r²SCAN predicts that a Li atom occupying an Ag lattice site (Li(Ag)) in Au2Ag [I4/mmm, No. 139] (1 in 9) has a D(E) averaged from about 0.4 eV below to about 0.4 eV above E_F of 0.263 states/eV per atom. HISS predicts that the (010) surface of SrYCuS3 [P21/m] (5.8 Å film) (remark: doubtful: it includes the strain energy of another functional's geometry) has a surface energy of 0.98 J/m^2.